We ran B3LYP-D4/C-PCM with no outer waters on aqueous [Ba(C2H3O2)(OH)(H2O)4] (roughly capped trigonal prismatic, singlet, ligand bound by 2 carboxyl O; ligand, in any protonation state: acetate) and found that its distance from the most positive H to its bonded O atom is 0.970 Å, its zero-point energy (ZPE) is 403.2 kJ/mol and its Ba coordination number is 7.
We ran HSE06 on r2SCAN geometries on an O atom (bonded to 1 Ga and 2 Zn; to 1 Ga and 3 Zn without the defect; 3.41 Å from the defect) at interstitial H (charge +1; as a hydroxyl; nearest metals Zn at 2.4 Å, Zn at 2.4 Å, Zn at 2.6 Å, Ga at 2.8 Å and Zn at 2.8 Å) in amorphous In-Ga-Zn oxide (In:Ga:Zn = 1:3:6) (remark: such values missed their lab check; a learned potential made the glass; includes a lasting rearrangement of the glass; the sign means little, as η is near 1) and found that its electric quadrupole coupling constant C_Q of the O-17 nucleus is 4.93 MHz.
When the Σ5 (310)[001] symmetric tilt grain boundary in bcc Mo (pulled along its normal at 0 K with the lateral lattice held, 52-site bicrystal 5.2 Å across at its narrowest with boundaries 13 Å apart, 520 eV cutoff, strain counted from the clean bicrystal's length, tension positive) is calculated with RPBE, the normal stress at 0% strain is -0.6 GPa, the normal stress at 3% strain is 9.7 GPa, the normal stress at 6% strain is 17.9 GPa, the normal stress at 9% strain is 24.0 GPa and the normal stress at 10.5% strain is 26.5 GPa.
When the band of the O-H stretch of OH bonded to Si (one mode per cell) at the reacting site before the step O-H* + O-Hf(OH)3* → (O)2Hf(OH)2* + H2O (earlier: HfCl4 binds at O-H and loses Cl as HCl, then H2O replaces the grafted group's Cl with OH, releasing HCl (three times)) on amorphous SiO<sub>2</sub> slab bearing 4.1 OH per square nanometer of surface (1.5 nm² per periodic cell) is calculated with PBEsol (remark: not checked against measurements; one small patch, and a learned potential made the glass), the per-cell infrared absorption intensity for light polarized normal to the surface is 21 km/mol.
When a Zn atom (bonded to 4 O; 3.71 Å from the defect) at an O vacancy (charge +2; the missing O was bonded to 1 In and 3 Zn; nearest metals Zn at 2.2 Å, Zn at 2.2 Å, In at 2.6 Å, Zn at 2.6 Å and Zn at 3.5 Å) in indium zinc oxide (amorphous, 1 In per 3 Zn) is calculated with r2SCAN (remark: not checked against measurements; a learned potential made the glass; without the cell's charged background, about 0.2 eV higher per unit of positive charge; with the core hole its sign may differ), the Zn 1s XPS binding energy shift (initial-state approximation) referenced to the mean of all Zn sites in the defect-free film is 0.19 eV and the initial-state Zn 1s core-level binding energy shift relative to the same atom in the defect-free structure is -0.23 eV.
When hydrolytic cleavage of the silicon–oxygen bond of the SiO<sub>2</sub> model compound Si(OH)<sub>2</sub>F-OSiH<sub>3</sub> by H2O in an aqueous medium (in neat water with 6 additional explicit waters, associative route) is calculated with ωB97M-V/SMD//B3LYP-D4 (remark: this method missed its lab check), the activation free energy at 25 °C (largest rise from the reactants or any earlier minimum) is 48.0 kJ/mol and the log10 k (Eyring, per bond, k in s⁻¹, 25 °C, pure water) is 4.4.
When the reaction Ge-H* + AlMe3 → Ge-AlMe2* + CH4 (ligand exchange on a hydrogen-ended surface) on Ge(111) saturated with one H on every outermost Ge atom (in-plane supercell area 1.25 nm²) is calculated with transition-state theory on r2SCAN+rVV10 (remark: not checked against measurements), the log10(rate/s⁻¹) per free site from the gas at 1 Torr, 100 °C is -5.7, the log10(rate/s⁻¹) per free site from the gas at 1 Torr, 200 °C is -4.5, the log10(rate/s⁻¹) per free site from the gas at 1 Torr, 300 °C is -3.7, the log10(rate/s⁻¹) per free site from the gas at 1 Torr, 400 °C is -3.1, the log10(k/s⁻¹) from the adsorbed state at 100 °C is 0.8 and the log10(k/s⁻¹) from the adsorbed state at 200 °C is 3.1.
We ran PBEsol on HSE06 geometries on the Al<sub>Mg</sub>-Va<sub>Mg</sub> associate in MgO (charge 0, spin 1/2, about Cs symmetry, nucleus: Al with 6 O at 1.91 to 2.06 Å, part of the defect, 3.58 Å from the atom with the most spin) (remark: HSE06, which gave the structure, may spread the hole too far; its structure isn't quite that of the measured centre) and found that its ²⁷Al quadrupolar coupling constant is -2.03 MHz and its Voronoi spin population of the atom is 0.000 electrons.